Si–Ge oxidation by H2SO5(aq) in SiGe modeled as the Si(OH)3-GeH3 cluster (3 further explicit waters, etchant at 1 mol/L, its parts already together, multistep oxidation) was studied in LC-ωPBE-D3(BJ)/SMD//B3LYP-D4 (remark: this method missed its lab check), where its ΔGRC relative to isolated reactants (T = 25 °C) equals 14.6 kJ/mol, its free energy of activation from the separated reactants to the first transition state at 25 °C (Si–O bond formation with 2 hydrogen transfers) equals 59.8 kJ/mol, its ΔG(separated reactants → intermediate adduct) at 25 °C equals 56.1 kJ/mol, its relative free energy of TS2 with respect to the isolated reactants (Ge-O formation, Si-Ge and O-O bond cleavage, transfer of 2 H, at 25 °C) equals 97.9 kJ/mol and its ΔG of the product complex vs. separated reactants (25 °C) equals -471.7 kJ/mol.
the aqueous cleavage of the Si-O bond of SiF3-OSi(OH)3 (a cluster model of SiO2) by F⁻ (no further explicit waters, etchant at 1 mol/L, associative path) was studied in LC-ωPBE-D3(BJ)/SMD//B3LYP-D4 (remark: this method missed its lab check; with so few waters the separated reactants lie too high, so the etchant seems too reactive), where its ΔGRC relative to isolated reactants (T = 25 °C) equals -46.1 kJ/mol, its ΔG‡(TS1) vs. separated reactants (Si–F formation, 25 °C) equals -41.2 kJ/mol, its ΔG(separated reactants → intermediate adduct) at 25 °C equals -107.5 kJ/mol and its ΔG of the product complex vs. separated reactants (25 °C) equals 41.1 kJ/mol.
the aqueous cleavage of the Si-C bond of SiF3-CH2NH2 (a cluster model of a low-k film, as made or after a plasma) by water (3 further explicit waters, in pure water, associative path) was studied in r²SCAN-D4/SMD//B3LYP-D4 (remark: this method missed its lab check), where its ΔGRC relative to isolated reactants (T = 25 °C) equals 14.1 kJ/mol, its Gibbs free energy difference ΔG at 25 °C of transition state 1 (Si-O formation accompanied by H transfer) with respect to the sum of the isolated reactants equals 22.5 kJ/mol, its Gibbs free energy at 25 °C of adduct intermediate Int1 referenced to the infinitely separated reactants equals -61.9 kJ/mol, its G_rel(TS2) at 25 °C (Si–O bond making, isolated reactants = 0) equals -24.8 kJ/mol, its Gibbs free energy change from the separated reactants to the second intermediate, an adduct, at 25 °C equals -27.0 kJ/mol and its G_rel(TS3) referenced to separated reactants, Si-C bond cleavage plus H transfer, 25 °C equals 62.1 kJ/mol.
Within LC-ωPBE-D3(BJ)/SMD//B3LYP-D4, silicon oxidation by aqueous H2O2 in the cluster approximation (Si-Si bond of Si(OH)3-SiH2SiH3) (3 further explicit waters, etchant at 1 mol/L, multistep oxidation) (remark: this method missed its lab check) is found to have a ΔGRC relative to isolated reactants (T = 25 °C) of 22.9 kJ/mol, a Gibbs free energy difference ΔG at 25 °C of transition state 1 (Si-O formation accompanied by H transfer) with respect to the sum of the isolated reactants of 71.0 kJ/mol, a ΔG(separated reactants → intermediate adduct) at 25 °C of 75.0 kJ/mol, a TS2 free energy relative to the sum of the isolated reactants (Si-O forms as Si-Si and O-O break with H transfer, T = 25 °C) of 130.5 kJ/mol and a ΔG of the product complex vs. separated reactants (25 °C) of -513.9 kJ/mol.
Within r²SCAN-D4/SMD//B3LYP-D4, ClO⁻ oxidation of the Si–H bond in Si(OSiH3)(SiH3)2-H in water (cluster model of native oxide on Si) (3 further explicit waters, etchant at 1 mol/L, multistep oxidation) (remark: this method missed its lab check) is found to have a ΔGRC relative to isolated reactants (T = 25 °C) of 27.5 kJ/mol, a ΔG(separated reactants → intermediate adduct) at 25 °C of 19.2 kJ/mol, a ΔG(TS2) relative to separated reactants at 25 °C, H–O forms, Si–H breaks and O–Cl breaks of 32.7 kJ/mol and a ΔG of the product complex vs. separated reactants (25 °C) of -390.6 kJ/mol.
Within r²SCAN-D4/SMD//B3LYP-D4, In–P oxidation by H2O2(aq) in InP modeled as the In(OH)2(H2O)-PH2 cluster (4 further explicit waters, etchant at 1 mol/L, multistep oxidation) (remark: this method missed its lab check; includes the metal's uptake of water; the metal may hold too few waters) is found to have a ΔGRC relative to isolated reactants (T = 25 °C) of -27.9 kJ/mol, a Gibbs energy of the first transition state relative to the separated reactants, P-O forms, O-O breaks and 2 H transfers, 25 °C of 40.3 kJ/mol, a G(INT1) − G(separated reactants), intact bond, split oxidant, metal with no new group other than water, 25 °C of -347.4 kJ/mol, a Gibbs free energy of TS2 (2 H transfers) relative to the separated reactants at 25 °C of -323.7 kJ/mol, a G(INT2) − G(separated reactants), bond intact, oxidant split, no new ligand other than H2O on the metal, 25 °C of -316.6 kJ/mol and a ΔG(TS3, In–P cleavage) vs. separated reactants at 25 °C of -303.0 kJ/mol.
Within r²SCAN-D4/SMD//B3LYP-D4, hydrolysis of the Si–N bond in the silicon nitride cluster model Si(OH)3-NHSiH3 by water in aqueous solution (6 further explicit waters, in pure water, associative path) (remark: this method missed its lab check) is found to have a ΔGRC relative to isolated reactants (T = 25 °C) of 2.2 kJ/mol, a ΔG‡(TS1) vs. separated reactants (Si–O formation, 25 °C) of 59.8 kJ/mol, a ΔG(separated reactants → intermediate adduct) at 25 °C of 56.1 kJ/mol, a Gibbs energy at 25 °C of the second transition state, where the silicon–nitrogen bond breaks, referenced to infinitely separated reactants of 57.4 kJ/mol and a ΔG of the product complex vs. separated reactants (25 °C) of -30.2 kJ/mol.
Within r²SCAN-D4/SMD//B3LYP-D4, Ge-H bond cleavage in Ge(GeH3)(SiH3)2-H (SiGe cluster model) by aqueous HF2⁻ (3 further explicit waters, etchant at 1 mol/L, direct path with no adduct) (remark: this method missed its lab check) is found to have a ΔGRC relative to isolated reactants (T = 25 °C) of 29.9 kJ/mol, a Gibbs energy of activation Δ‡G from separated reactants (germanium–fluorine bond formation, germanium–hydrogen bond cleavage and hydrogen transfer, T = 25 °C) of 125.1 kJ/mol and a ΔG of the product complex vs. separated reactants (25 °C) of 29.4 kJ/mol.
the aqueous cleavage of the Si-O bond of Si(OH)3-OB(OH)3⁻ (a cluster model of borosilicate glass) by H2PO4⁻ (3 further explicit waters, etchant at 1 mol/L, associative path) was studied in ωB97M-V/SMD//B3LYP-D4 (remark: this method missed its lab check; continuum solvation is poor at so high a charge), where its ΔGRC relative to isolated reactants (T = 25 °C) equals -5.3 kJ/mol, its Gibbs free energy difference ΔG at 25 °C of transition state 1 (Si-O formation accompanied by H transfer) with respect to the sum of the isolated reactants equals 46.6 kJ/mol, its ΔG(separated reactants → intermediate adduct) at 25 °C equals 32.6 kJ/mol, its Gibbs energy at 25 °C of the second transition state, where the silicon–oxygen bond breaks, referenced to infinitely separated reactants equals 33.0 kJ/mol and its ΔG of the product complex vs. separated reactants (25 °C) equals 8.6 kJ/mol.
the Si–N bond-breaking reaction of Si(NH2)2(OH)-NH2 (a cluster representing silicon nitride) with F⁻ and NH4⁺ in water (3 further explicit waters, etchant at 1 mol/L, its parts already together, associative path) was studied in PBE0-D3(BJ)/SMD//B3LYP-D4 (remark: this method missed its lab check), where its ΔGRC relative to isolated reactants (T = 25 °C) equals 3.5 kJ/mol, its ΔG‡(TS1) vs. separated reactants (Si–F formation, 25 °C) equals 36.6 kJ/mol, its ΔG(separated reactants → intermediate adduct) at 25 °C equals -18.8 kJ/mol, its Gibbs energy at 25 °C of the second transition state, where the silicon–nitrogen bond breaks, referenced to infinitely separated reactants equals 3.2 kJ/mol and its ΔG of the product complex vs. separated reactants (25 °C) equals -56.9 kJ/mol.
Within PBE0-D3(BJ)/SMD//B3LYP-D4, Zr-O bond breaking by HF(aq) plus H3O⁺(aq) in ZrO2 modeled as a Zr(OH)F2-OZr(OH)3 cluster (3 further explicit waters, etchant at 1 mol/L, its parts already together, a path on which the metal first binds the new group) (remark: this method missed its lab check; includes the metal's uptake of water; the metal may hold too few waters; forms with a further bridge, which can be much lower, were left out) is found to have a ΔGRC relative to isolated reactants (T = 25 °C) of -112.9 kJ/mol, a ΔG‡(TS1) vs. separated reactants (Zr–F formation, 25 °C) of -77.0 kJ/mol, a G(first intermediate) − G(separated reactants) at 25 °C (intermediate with the bond intact and a new non-water group on the metal) of -144.8 kJ/mol, a Gibbs free energy of TS2 (2 H transfers) relative to the separated reactants at 25 °C of -104.0 kJ/mol, a free energy of intermediate 2, with the bond unbroken and a new non-aqua ligand on the metal centre, relative to the isolated reactants at 25 °C of -151.6 kJ/mol and a ΔG(TS3, Zr–O cleavage) vs. separated reactants at 25 °C of -93.8 kJ/mol.
Within ωB97M-V/C-PCM//B3LYP-D4, the wet-etch step in which aqueous OH⁻ breaks the Si-O bond of the SiO2 cluster model SiF3-OSiH3 (no further explicit waters, etchant at 1 mol/L, associative path) (remark: this method missed its lab check; with so few waters the separated reactants lie too high, so the etchant seems too reactive) is found to have a ΔGRC relative to isolated reactants (T = 25 °C) of 16.7 kJ/mol, a ΔG(separated reactants → intermediate adduct) at 25 °C of -164.0 kJ/mol, a G_rel of transition state 2 (H transfer and Si–O bond rupture, 25 °C, zero at the isolated reactants) of -69.8 kJ/mol and a ΔG of the product complex vs. separated reactants (25 °C) of -116.6 kJ/mol.
the aqueous cleavage of the Ta-O bond of TaO(OH)2-OTaO(OH)2 (a cluster model of Ta2O5) by HF (3 further explicit waters, etchant at 1 mol/L, a path on which the metal first binds the new group) was studied in ωB97M-V/C-PCM//B3LYP-D4 (remark: this method missed its lab check; includes the metal's uptake of water; the metal may hold too few waters; forms with a further bridge, which can be much lower, were left out), where its ΔGRC relative to isolated reactants (T = 25 °C) equals -115.0 kJ/mol, its ΔG‡(TS1) vs. separated reactants (Ta–F formation, 25 °C) equals -89.0 kJ/mol, its G_rel of the 2nd TS (H transfer, 25 °C, reference: reactants at infinite separation) equals -107.5 kJ/mol and its G(TS3, Ta-O breaking + H transfer) − G(separated reactants) at 25 °C equals -107.6 kJ/mol.
Within LC-ωPBE-D3(BJ)/SMD//B3LYP-D4, the aqueous Si-H bond oxidation of an edge SiH-H on a Si₁₀ cluster model of H-terminated Si(100), by H2O2 (with HCl) (3 further explicit waters, etchant at 1 mol/L, its parts already together, one-step oxidation) (remark: this method missed its lab check) is found to have a ΔGRC relative to isolated reactants (T = 25 °C) of 24.1 kJ/mol, a Gibbs energy of the transition state relative to the separated reactants (Si-O forms, H-O forms, Si-H breaks, O-O breaks and H transfer, 25 °C) of 160.8 kJ/mol and a ΔG of the product complex vs. separated reactants (25 °C) of -401.1 kJ/mol.
Within ωB97M-V/SMD//B3LYP-D4, the aqueous cleavage of the Sn-O bond of Sn(OH)3-OSn(OH)2CH3 (a cluster model of a tin-oxo resist) by F⁻ (3 further explicit waters, etchant at 1 mol/L, a path on which the metal first binds the new group) (remark: this method missed its lab check; includes the metal's uptake of water; the metal may hold too few waters; forms with a further bridge, which can be much lower, were left out) is found to have a ΔGRC relative to isolated reactants (T = 25 °C) of -48.9 kJ/mol, a Gibbs energy at 25 °C of the second transition state, where the tin–oxygen bond breaks, referenced to infinitely separated reactants of -29.4 kJ/mol and a ΔG of the product complex vs. separated reactants (25 °C) of -46.1 kJ/mol.
Within ωB97M-V/C-PCM//B3LYP-D4, the aqueous cleavage of the Si-N bond of SiF3-N(CH3)SiH3 (a cluster model of SiCN) by F⁻ (3 further explicit waters, etchant at 1 mol/L, associative path) (remark: this method missed its lab check) is found to have a ΔGRC relative to isolated reactants (T = 25 °C) of 39.2 kJ/mol, a Gibbs free energy at 25 °C of adduct intermediate Int1 referenced to the infinitely separated reactants of -25.1 kJ/mol, a G_rel(TS2) at 25 °C (Si–O bond making, isolated reactants = 0) of 2.9 kJ/mol, a Gibbs free energy change from the separated reactants to the second intermediate, an adduct, at 25 °C of -0.5 kJ/mol, a Gibbs free energy of TS3 (2 H transfers) relative to the separated reactants at 25 °C of 11.0 kJ/mol and a Gibbs free energy change for forming the third intermediate (adduct) from the isolated reactants at 25 °C of -54.7 kJ/mol.